First-principles data

r²SCAN+rVV10 gives K2NaInCl6 (P21/c) (remark: without LO-TO splitting) a maximum zone-center phonon frequency (no LO-TO splitting) of 285 cm-1.

DFT-r2SCAN predicts that YbMg2 (P63/mmc) has a superconducting critical temperature Tc at μ* = 0.10 of 0.00 K and a superconducting critical temperature Tc at μ* = 0.16 of 0.00 K.

DFT-r2SCAN predicts that Co5Ga3 (Cmmm) has an rms atomic displacement of cobalt per Cartesian direction at 298 K of 0.069 Å and an rms atomic displacement of gallium per Cartesian direction at 298 K of 0.067 Å.

r²SCAN+rVV10 gives Cs₃Er₂I₉ (P6₃/mmc) a specific heat cv at 298 K of 0.184 J/(g K).

PBEsol + SOC predicts that MoPd2Au (P4/mmm) has a ΔSC of 0.021 meV, a relative spread of the superconducting gap of 310 %, a London penetration length of 37 nm, a coherence length ξ of 4600 nm, a phonon-enhanced Sommerfeld coefficient of 7.4 mJ/(K² mol of formula units) and a density of states at the Fermi level for both spins of 0.57 per eV per atom.

DFT-r2SCAN gives La₃ZnAlS₇ (P6₃) (evaluated at temperature T = 300 K) a lattice thermal conductivity of 1.8 W/m-K, a monoisotopic lattice thermal conductivity of 1.8 W/m-K, a lattice contribution to the thermal conductivity with 100 nm grains of 1.3 W/m-K, a lattice thermal diffusivity (D_lat) of 1.1 mm²/s, a CV of 1.62 MJ/(m³ K) and a mode-heat-capacity-weighted average anharmonic linewidth as a percentage of frequency of 1.8.

r²SCAN+U predicts that CoTa₂O₆ (P4₂/mnm) (evaluated at temperature T = 600 K) has a median mean free path of heat-carrying phonons of 6.8 nm, a median velocity of the phonons responsible for heat conduction of 2.8 km/s and a median lifetime of heat-carrying phonons of 2.2 ps.

DFT-r2SCAN gives Sm₃TaO₇ (Cmcm) (remark: has imaginary modes; without LO-TO splitting) a maximum zone-center phonon frequency (no LO-TO splitting) of 853 cm-1.

DFT-r2SCAN predicts that NaCa4(BO3)3 (Ama2) has an ε_inf of 2.96, an ε_ion of 12.1, a real part of the refractive index of 1.72, a birefringence δ of 0.043, a below-bandgap Fresnel reflectance of 0.070 and an electronic contribution to the polarizability of 18.2 Å³ per formula unit.

r²SCAN + SOC predicts that CB electrons in α-BaHf(PO₄)₂ has a Seebeck coefficient at 900 K and a carrier concentration of 1e+18 cm⁻³ of -748 uV/K, a Seebeck coefficient at 900 K and a carrier concentration of 1e+19 cm⁻³ of -550 uV/K, a Seebeck coefficient at 900 K and a carrier concentration of 1e+20 cm⁻³ of -352 uV/K and a Seebeck coefficient at 900 K and a carrier concentration of 1e+21 cm⁻³ of -156 uV/K.

r²SCAN + SOC predicts that electrons in YOF (P21/c) has a peak τ-scaled power factor σS²/τ at 300 K of 3.0 ×10¹⁰ W/(m K² s), a peak τ-scaled power factor σS²/τ at 600 K of 11 ×10¹⁰ W/(m K² s) and a peak τ-scaled power factor σS²/τ at 900 K of 22 ×10¹⁰ W/(m K² s).

r²SCAN+rVV10 predicts that AsSe2 (C2/m) (remark: has imaginary modes) has a largest imaginary phonon frequency of -78 cm-1, an upper limit of the phonon spectrum of 291 cm-1 and a maximum longitudinal phonon frequency at the Gamma point of 287 cm-1.

r²SCAN and HSE06 gives Nd3BeCrS7 (P63) a single-crystal elastic constant C11 of 108 GPa, a single-crystal elastic constant C12 of 30.5 GPa, a single-crystal elastic constant C13 of 43.7 GPa, a single-crystal elastic constant C33 of 103 GPa and a single-crystal elastic constant C44 of 40.7 GPa.

DFT-r2SCAN predicts that Ba₂Mn₂As₂O (C2/m) (evaluated at temperature T = 300 K) has a frequency ω at which the normalized cumulative κL reaches 50% of 48 cm-1 and a frequency ω at which the normalized cumulative κL reaches 90% of 103 cm-1.

r²SCAN+rVV10 predicts that SrGe₂F₆ (C2/m) has an atomic volume of 16.0 Å³/atom.

r²SCAN + SOC gives hole-type charge carriers in PbSb2O6-type SrSb₂O₆ (remark: The holes are so heavy that they may hop rather than move in bands, which the calculation assumes) a Seebeck coefficient at 600 K and a carrier concentration of 1e+18 cm⁻³ of 847 uV/K, a Seebeck coefficient at 600 K and a carrier concentration of 1e+19 cm⁻³ of 649 uV/K, a Seebeck coefficient at 600 K and a carrier concentration of 1e+20 cm⁻³ of 451 uV/K and a Seebeck coefficient at 600 K and a carrier concentration of 1e+21 cm⁻³ of 255 uV/K.